DFT results

r2SCAN+SOC run on AuGaS2 (I-42d) (remark: doubtful: the gap is so narrow that the bands may be inverted) finished: CBM effective mass = 0.07 m_e